RPBE//rev-vdW-DF2 predicts that the reaction Rh(MeCp)(chd)* → Rh(cyclo[CH2CHCHCHCHCH])(MeCp)* + H* on Rh(211) (chd: 1,3-cyclohexadiene) (remark: an adsorbate's ring lies on the surface, and has nearly left its metal; DFT didn't follow the whole path) has an activation barrier from the adsorbed reactant of 0.03 eV.
rev-vdW-DF2 predicts that Ir(CH2CHCH2)(CO)3* → Ir(CH2CCH2)(CO)3* + H* on Ir(111) precovered with 7.4 O/nm² (surface cell area 1.61 nm²) (remark: this method missed its lab check on clean surfaces' barriers; a ligand is bound by another atom than usual; an adsorbed state may be short-lived; the barrier may be far too high, as the path may not begin at the reactant's lowest pose) has an activation barrier from the adsorbed reactant of 0.81 eV.
RPBE//rev-vdW-DF2 predicts that the loss of one H atom from adsorbed (CH3)3CNH2 to the Ru(0001) surface, leaving CH3C(CH2)(CH3)NH2* and H*, at a CH2CHCH2 precoverage of 2.9 per nm² (surface cell area 1.02 nm²) (remark: the reactant is unbound in this method, so this means little) has an activation barrier from the adsorbed reactant of 1.08 eV.
r²SCAN+rVV10//rev-vdW-DF2 gives the reaction chd* → cyclo[CH2CHCHCHCHCH]* + H* on Mo(110) precovered with 10.7 O per nm² (1.12 nm² cell, chd: 1,3-cyclohexadiene) (remark: the same calculation in rev-vdW-DF2 missed its lab check on clean surfaces' barriers; the layer rearranges into a higher form than its reference, and a lower one may exist; the layer has a lower arrangement that the search missed) an activation barrier from the adsorbed reactant of 0.35 eV.